{"formula": "Sc5PS4", "sg": "Immm", "xc": "PBEsol", "bulk resistivity at room temperature [μΩ-cm]": 22}
{"formula": "Zr5TaC6", "sg": "C2/m", "xc": "r2SCAN", "bulk resistivity at room temperature [μΩ-cm]": 18}